Calculated properties

SnSrO₂ (Pmmn, #59), (0 0 1) face
functional: the study of adsorption in HSE06 (starting from r2SCAN+rVV10's structures)
adsorption energy of CO by HSE06: -0.08 eV

SbSeI (antimony selenoiodide) (Pnma, #62), (1 0 1) face
functional: the study of adsorption in HSE06 (starting from r2SCAN+rVV10's structures)
adsorption energy of CO by HSE06: -0.06 eV

orthorhombic bismuth metasilicate (Cmc2₁, #36), (3 1 0) face
functional: the study of adsorption in HSE06 (starting from r2SCAN's structures)
adsorption energy of CO by HSE06: -0.14 eV

HgMg₃Te₄ (I-42m, #121), (1 0 2) face, slab: large
functional: the study of adsorption in HSE06 (starting from r2SCAN+rVV10's structures)
adsorption energy of CO by HSE06: -0.36 eV